Calculated properties

[hybrid DFT (HSE06)] interstitial C near the interface of SiO2 on 4H-SiC(11-20), 0.8 Å into the amorphous SiO2 from interface 1, bonded to 1 C + 1 O at charge +2, bonded to 1 C + 1 O + 1 Si at charge 0 (remark: one site in one model; this method missed its lab check): C-13 Fermi contact hyperfine constant A_iso of the most spin-polarized atom, charge state +1 = 244.8 MHz